Calculated properties

RhCo2Pt3 [P4/mmm], -0.5% uniaxial strain along [100] / MACE-MPA-0 (machine-learned potential) / strain energy 0.341 meV per atom / σ_uniaxial (tensile > 0) -1.572 GPa
NbTaCN [#187] / DFT-PBEsol / a 2.977 angstrom / unit-cell edge length c 11.41 angstrom / mass density 11.37 g/cm3 / nearest-neighbor distance averaged over all atoms 2.214 angstrom / min. Nb–1NN distance 2.213 angstrom / longest Nb bond length in the first coordination shell 2.259 angstrom